Computed values

At the r²SCAN ΔSCF on r²SCAN+rVV10 geometries level, a C atom (bonded to 3 H and In; one of 3 alike) of intact adsorbed InMe3 on α-cristobalite SiO2(101) with 2.4 OSiMe3 and 2.4 OH per nm² (coverage 0.61 per nm²) (remark: not checked against measurements; one of several forms of this termination) shows a ΔE_B(C 1s) relative to gas-phase TMIn (C bound to 3 H and In) of -1.44 eV, an initial-state part of the C 1s shift (relative to C bonded to 3 H and In in gaseous InMe3) of -0.50 eV and a final-state (screening) part of the C 1s shift (relative to C bonded to 3 H and In in gaseous InMe3) of -0.94 eV.

According to transition-state theory on optB88-vdW//r²SCAN+rVV10, Mo(CO)6 adsorbed on a full inhibitor layer of pyridine (bound by pyridine → C5H4N* + ½ H2; 4.6 per nm²) on bare Mo(110) surface (1.54 nm² periodic slab, gas held at 10 Pa) (remark: not checked against measurements; with estimated vibrations) has a log10 of the equilibrium fractional coverage by the intact molecule at 250 °C, ignoring reactions of -7.9.

At the HSE06 ΔSCF on r²SCAN+rVV10 geometries level, a Cl atom (bonded to Si of the surface; Cl-surface Si 2.05 Å) of the adsorbed product of the step HfCl3* → HfCl2* + Cl* (earlier: HfCl4 dissociates at its bond to Cl) on bare (0001) face of beta-Si3N4 (adsorbate coverage of 0.67 per nm²) (remark: its lab check passed, but had no case like this; the surface is metastable, as it has a lower form; the product may have lower forms) shows a Cl 2p3/2 core ionization energy (relative to the vacuum level of the surface with no adsorbate, calibrated using one experimental peak) of 203.85 eV.

According to LC-ωPBE-D3(BJ)/SMD//B3LYP-D4, the cleavage of the Si–O bond by NH3 in water for the Si(OSiH3)2(OH)-OSiH3 cluster model of SiO2 (explicit solvation by 3 further H2O, 1 mol dm⁻³ etchant, associative mechanism as an alternative to the lowest route found) (remark: this method missed its lab check) has a ΔG‡(25 °C, largest rise from reactants or any earlier minimum) of 121.2 kJ mol⁻¹.

According to HSE06 on r²SCAN geometries, a Ga atom (neighbours O at 1.80, 1.82, 1.91 and 2.06 Å; H at 1.94 Å; nearest metal Ga at 2.85 Å; 1.85 Å from the defect) at an O vacancy holding two H (charge +1; as H2; the missing O was bonded to 4 Ga; nearest metals Ga at 1.9 Å, Ga at 2.2 Å, Ga at 2.3 Å, Ga at 2.3 Å and Ga at 3.3 Å) in amorphous In-Ga oxide (In:Ga = 1:2) (remark: a learned potential made the glass; this form is never the stable one in HSE06) has an integrated s spin density within the atom's PAW sphere of 0.009 electrons, a p-projected spin density integrated over the atomic PAW sphere of 0.023 electrons and a d-orbital spin population in the atom's PAW sphere of 0.010 electrons.

At the LAK on r²SCAN geometries level, an O atom (bonded to 1 In and 3 Zn at 1.94 to 2.13 Å) in a-InZnO (In:Zn = 1:3) (sample 1, generated by quenching, no defect introduced) (remark: such values missed their lab check; a learned potential made the glass) shows a ¹⁷O quadrupolar coupling constant C_Q of -1.29 MHz.

At the B3LYP-D4/C-PCM level, the first transition state in the aqueous cleavage of the Sn-O bond of Sn(OH)3-OIn(OH)2(H2O) (a cluster model of an oxide of In, Ga, Zn or Sn, such as IGZO or ITO) by oxalic acid (3 further explicit waters, etchant at 1 mol/L, a path on which the metal first binds the new group; at this point: Sn-O forms) (remark: the vibrations don't confirm a saddle) shows an interatomic distance r(Sn-O) for the bond to the departing group of 2.075 Å, an absolute value of the imaginary frequency of 28 1/cm, a r(Sn–O, forming) of 3.472 Å and an angle θ between the incipient bond and the bond to the leaving group (LG) of 159 degrees.

According to optB88-vdW//rev-vdW-DF2, the reaction CHCCHCHC* → CCHCHC* + CH* on Si-terminated NbSi2(10-12) (remark: not checked against measurements) has a reaction energy with each species adsorbed separately of -0.40 eV.

According to TASK on r²SCAN geometries, F-43m InAs with [P_As] = 1.1×10²¹ cm⁻³ (6.25% of As sites) (without spin-orbit coupling, r2SCAN+rVV10 cell size and shape kept as before doping, periodically spaced neutral dopants) (remark: the same calculation in HSE06 missed its lab check) has a calculated bandgap shift upon doping, measured between the host-like band edges of 0.030 eV.

According to LAK on r²SCAN geometries, an O atom (bonded to 2 In and 2 Zn at 1.95 to 2.35 Å) in a-InGaZnO (In:Ga:Zn = 2:1:3) (sample 2, generated by quenching, no defect introduced) (remark: such values missed their lab check; a learned potential made the glass) has a ¹⁷O quadrupolar coupling constant C_Q of 2.40 MHz.

According to transition-state theory on r²SCAN+rVV10, the reaction Ru(dmbd)(CO)3 → Ru(dmbd)(CO)2* + CO* (Ru(dmbd)(CO)3 = tricarbonyl(2,3-dimethylbutadiene)ruthenium) at a full inhibitor layer of aniline (bound by aniline → C6H6N* + ½ H2; 1.9 per nm²) on bare Ru(0001) surface (1.57 nm² periodic slab, gas held at 10 Pa) (remark: not checked against measurements; from a constrained structure, not a true saddle; the rate leaves out the wait in a deeper state, so may be far too fast; the top may be a constrained point on the way into the layer; with estimated vibrations) has a log10 of the attempt frequency for reaction from the adsorbed state in s⁻¹ at 250 °C of 12.1 and a log10 of the rate constant from the adsorbed state in s⁻¹ at 250 °C of 8.4.

According to r2SCAN, cleavage along a (10-10) plane decorated with Li interstitials in AlN (P63mc) (WZ phase, Li coverage of the plane 1.62 nm⁻² = 1 per 4 primitive surface cells, cell charge q = 0, interlayer distance at the cut 1.79 Å, both surfaces Al–N terminated) (remark: not checked against measurements) has a change in work of separation per Li solute atom vs. the undoped crystal, without surface relaxation of -4.02 eV, a maximum traction under rigid separation of 38.7 GPa and a change in peak cohesive stress (σ_max − σ_max,pure)/σ_max,pure of -13.2 %.

At the RPBE-D3//r²SCAN+rVV10 level, SiH4 adsorbed on bare anatase TiO2(101) (coverage 0.86 per nm², intact) (remark: not checked against measurements) shows a binding energy to the surface (negative if bound) of -0.30 eV.

At the HSE06 level, a N–vacancy defect pair (NO–VAl) in corundum (Al2O3) (most stable configuration of each charge state) (remark: not checked against measurements) shows a relaxation volume at charge -3, Fermi level at the top of the valence band of 9.0 Å³ and a V_rel (q = -3, E_F = CBM) of -15.6 Å³.

According to r2SCAN, monoclinic (P21/c) HfO2 with Nd on 6.25% of the cation sites and compensating vacancies on 1.56% of the O sites (clamped to the polar phase's (111) plane at +2% biaxial strain, in its own lowest orientation, one quasi-random Hf30Nd2O63 cell) (remark: not checked against measurements) has a pseudocubic lattice parameter, shortest axis of 4.984 Å, a second-longest pseudocubic lattice parameter of 5.147 Å and a largest of the three pseudocubic cell lengths of 5.329 Å.

According to r2SCAN, an H atom (of a hydroxyl; nearest O at 1.000 and 1.61 Å; its O has Ga at 1.96 Å (which has 5 O), Zn at 2.07 Å (5 O), In at 2.55 Å (5 O)) at interstitial H (charge -1; as a hydroxyl; nearest metals Ga at 2.6 Å, Zn at 2.6 Å, Zn at 2.8 Å, In at 2.9 Å and In at 3.1 Å) in InGaZnO4 (amorphous) (remark: such values missed their lab check, which had only other elements; a learned potential made the glass; metals trap two of the electrons, and in HSE06 such forms are almost never as stable as charge +1) has a ²H quadrupole coupling constant C_Q of 0.188 MHz and an asymmetry η_Q of the quadrupole coupling tensor of 0.02.

According to ωB97M-V//ωB97X-D3(BJ), the gas-phase dissociative ionization e⁻ + TaCl2(OMe) → TaCl2⁺ + OCH3 + 2 e⁻ (remark: not checked against measurements; spin-contaminated) has a 0 K thermochemical limit for the reaction of 12.86 eV.

According to r2SCAN, a suspended (0001)-oriented film, 0.72 nm in thickness, of TaN (P-6m2) (thickness 5 atomic layers, two Ta-terminated surfaces, T = 300 K, I ∥ [11-20]) (remark: not checked against measurements; magnetic here, unlike the bulk, perhaps spuriously; functionals differ widely on its moments; another spin state competes) has a Sharvin conductance per width G_Sh/W at a Fermi-level offset of -0.2 eV of 9.10 G₀/nm, a Sharvin conductance per width G_Sh/W at a Fermi-level offset of -0.1 eV of 7.33 G₀/nm, a Sharvin conductance per width G_Sh/W at a Fermi-level offset of +0.1 eV of 5.44 G₀/nm and a Sharvin conductance per width G_Sh/W at a Fermi-level offset of +0.2 eV of 4.86 G₀/nm.

According to r2SCAN, Ta at the Cu(111)/TiN(111) coincidence interface with N-terminated TiN (area per solute 0.66 nm², supercell with 4:3 surface cells, rotation angle 30°, in-plane strains in TiN of -2.4% and -2.4%) (remark: this method missed its lab check; an idealized interface, with no sites tried inside the TiN; the two sides sheared, so it depends on the coverage) has a Δ(2γ_int) per solute atom in the Rice-Wang model, solute on the Cu fracture surface (negative = embrittling) of 2.48 eV and a change in work of separation per area for cleavage that leaves the solute on copper of 0.60 J/m2.

According to r²SCAN-D4//ωB97X-D3(BJ), gaseous Cu(OMe) (name: methoxocopper) (remark: not checked against measurements) has a vertical ionization energy of 8.34 eV, an IE_ad of 8.27 eV, a vertical first electron affinity of 1.20 eV, an adiabatic electron affinity (AEA) of 1.24 eV and an anion vertical detachment energy of 1.36 eV.

At the r2SCAN level, a Ga atom (bonded to 5 O; 3.89 Å from the defect) at an O vacancy holding one H (charge +1; as H on metal; the missing O was bonded to 3 Ga; nearest metals Ga at 1.8 Å, Ga at 1.8 Å, Ga at 2.6 Å, Ga at 3.1 Å and Ga at 3.4 Å) in Ga2O3 (amorphous) (remark: such values missed their lab check; a learned potential made the glass) shows a quadrupole interaction constant C_Q of the ⁷¹Ga nucleus of 10.6 MHz and an asymmetry η_Q of the quadrupole coupling tensor of 0.49.

According to HSE06-D3(BJ)//r²SCAN+rVV10 with a CCSD(T) cluster correction, the etch step (*Si)(*SiH)2SiCl + Cl(g) → (*SiH)2SiCl2 + *Si• (Cl• breaking the Si-Si back bond) on (110) surface of silicon with one H atop every top-layer Si atom (1.25 nm² supercell) (remark: not checked against measurements; without the halogen atom's spin-orbit coupling) has a reaction energy relative to the separated reactants of -1.51 eV.

At the r2SCAN level, NbPd2 (Immm) (remark: not checked against measurements) shows an a-axis ρ₀λ figure of merit in the constant-mean-free-path approximation of 6.09 ×10⁻¹⁶ Ω m², a ρλ along the b axis at constant λ of 8.05 ×10⁻¹⁶ Ω m², a (ρ₀λ)_c, constant mean free path of 15.4 ×10⁻¹⁶ Ω m² and a (ρ₀λ)_avg, average over transport directions, constant mean free path of 8.49 ×10⁻¹⁶ Ω m².

According to r²SCAN+rVV10, a parallel-aligned InSe homobilayer halfway along the AbbA BccB to AbbA CaaC switching pathway (with -1% biaxial strain applied, stacking notation starts at the bottom, capitals mark anions) (remark: not checked against measurements) has a ΔE_stack w.r.t. AbbA BccB of 17.55 meV per unit cell and a d_int (distance between the layers' facing atomic planes) of 3.279 Å.

At the ωB97X-D3(BJ) level, gaseous HfCpMe3⁻ (doublet, anion of: (cyclopentadienyl)trimethylhafnium) (remark: the ion is at best metastable) shows a shortest Hf–C bond length (central atom to ligand) of 2.307 Å, a maximum centre-to-ligand Hf–C distance of 2.612 Å, a smallest ∠(C–Hf–C) of 89 degrees, a maximum C–Hf–C valence angle of 117 degrees, a minimum C–Hf–Cp angle of 108 degrees and a max ∠(C–Hf–Cp) of 144 degrees.

According to transition-state theory on optB88-vdW//r²SCAN+rVV10, (dimethylamino)trimethylsilane adsorbed on surface-hydroxylated (-111)-oriented monoclinic HfO2 carrying 2.3 terminally bound and 2.3 bridged OH per nm² (surface cell area 1.31 nm²) (remark: not checked against measurements) has an Arrhenius E_des for intact molecular desorption at 250 °C of 1.07 eV, a log10 k_des (k_des in s⁻¹) for desorption of the intact molecule at 150 °C of 7.1, a log10 k_des (k_des in s⁻¹) for desorption of the intact molecule at 250 °C of 9.6, a log10 k_des (k_des in s⁻¹) for desorption of the intact molecule at 350 °C of 11.2 and a log10 k_des (k_des in s⁻¹) for desorption of the intact molecule at 450 °C of 12.4.

According to ωB97M-V//ωB97X-D3(BJ), the ligand-exchange pathway from Ta(CH3)3Cl2 + SiH2Cl2 to Ta(CH3)2Cl3 + SiH2ClCH3 in the gas phase (remark: not checked against measurements) has a ΔH‡(298 K) relative to separated reactants on the singlet surface of 133.6 kJ mol⁻¹.

According to r²SCAN+rVV10, the reaction Si-OH + NH3 → Si-NH2 + H2O of one molecule with one Si-OH bond in SiO2 (amorphous, Si:OH = 6:1, model formula Si36O75H6) (at one 1.61 Å bond in a linkage with Si–O–H angle 131°, chosen for a low saddle-point energy, nearest neighbours 4 O for the attacked Si and 1 H plus 1 Si for the leaving O) (remark: not checked against measurements; the glass is a bond-switching model) has an E(pre-reaction complex) − E(empty glass) − E(free molecule) of -0.36 eV.

At the rev-vdW-DF2 level, the reaction Al(CH3CH(CH2)CH3)3* → Al(CH3CH(CH2)CH3)2* + CH3CH(CH2)CH3* on Al/Ni-terminated NiAl(110) precovered with 3.0 (Cp) per nm² (1.64 nm² cell) (remark: this method missed its lab check on clean surfaces' barriers; the barrier may be too high, as the path starts above the reactants' lowest state; the saddle has no imaginary mode on a rigid slab) shows a saddle-point energy with respect to the gaseous reactant of 0.75 eV.

At the LAK on r²SCAN geometries level, an In atom (neighbours O at 2.15, 2.17, 2.18, 2.19 and 2.20 Å; nearest metal Ga at 3.06 Å; 4.1 Å from the defect) at an O vacancy (charge +1; the missing O was bonded to 1 In and 2 Ga; nearest metals In at 1.6 Å, Ga at 2.6 Å, Ga at 3.1 Å, Zn at 3.3 Å and Ga at 3.4 Å) in amorphous In-Ga-Zn oxide (In:Ga:Zn = 1:4:1) (remark: not checked against measurements; a learned potential made the glass; the isotropic part lacks core polarization; this form is never the stable one in HSE06) shows a ¹¹⁵In isotropic hyperfine coupling constant of 103 MHz, a smallest-magnitude principal value of the ¹¹⁵In hyperfine tensor of 103 MHz, a ¹¹⁵In A-tensor principal value (middle by absolute value) of 103 MHz and a principal ¹¹⁵In hyperfine coupling constant of greatest magnitude of 104 MHz.

At the HISS level, interstitial H near the interface of SiO2 on Si0.75Ge0.25(110) strained to Si (8.5 Å into the Si0.75Ge0.25 from interface 2, bonded to 2 Si at charge +1, bonded to 1 Si at charge -1, Fermi level at the VBM of Si0.75Ge0.25, against H2 molecules) (remark: one site in one model; not checked against measurements) shows a defect formation energy in charge state +1 of 0.93 eV, a defect formation energy in charge state 0 of 1.98 eV and a defect formation energy in charge state -1 of 2.40 eV.

According to ωB97M-V//ωB97X-D3(BJ), the gas-phase dissociation BMe2(SiCl3) → BMe(SiCl3) + CH3 (remark: not checked against measurements) has a bond dissociation energy (BDE) at 0 K of 4.42 eV.